## Al8As3PSb4 (space group I-4m2)
PBEsol results
bulk modulus B: 63 GPa

## InGa5Se4S2 (space group Cm)
PET-OMat-S+D3(BJ) (machine-learned potential) results
bulk modulus B: 31 GPa

## Si3Ge2Sn (space group P3m1)
PBEsol results
bulk modulus B: 72 GPa

## MgZn4CdO6 (space group C2)
SevenNet-0+D3(BJ) (machine-learned potential) results
bulk modulus B: 126 GPa

## BaSrRuO4 (space group I4mm)
MACE-MPA-0 (machine-learned potential) results
bulk modulus B: 103 GPa

## Ba3Al3SiGe2 (space group R32)
MACE-MPA-0 (machine-learned potential) results
bulk modulus B: 40 GPa

## YAlO3 (space group R32)
PBE results
bulk modulus B: 171 GPa
experimental value: YAlO3 (Pnma): bulk modulus 192 GPa

## ZrSn3O8 (space group R-3)
r2SCAN+rVV10 results
bulk modulus B: 240 GPa